DFT results

## Zr$_{2}$N$_{2}$Te [#71], under biaxial strain of +2% in the (001) plane
SOGGA11 results
threshold energy for strong absorption (10 per micrometer): 2.333 eV
reflectance (589 nm): 35.10 %
n at 589 nm: 3.890
k at 589 nm: 0.253
n at 193 nm: 2.199
k at 193 nm: 1.717

## CaBiO3 [R-3]
r2SCAN+D3(BJ) results
threshold energy for strong absorption (10 per micrometer): 1.472 eV
reflectance (589 nm): 18.98 %
n at 589 nm: 1.563
k at 589 nm: 1.071
n at 193 nm: 2.085
k at 193 nm: 1.365

## KSc$_{2}$NbO$_{6}$ [#146]
TASK results
threshold energy for strong absorption (10 per micrometer): 4.738 eV
reflectance (589 nm): 11.51 %
n at 589 nm: 2.027
k at 589 nm: 0.000
n at 193 nm: 2.439
k at 193 nm: 0.941

## La$_{2}$PbTiO$_{6}$ [#146]
HSE06 hybrid DFT results
threshold energy for strong absorption (10 per micrometer): 3.838 eV
reflectance (589 nm): 14.11 %
n at 589 nm: 2.204
k at 589 nm: 0.000
n at 193 nm: 2.412
k at 193 nm: 1.002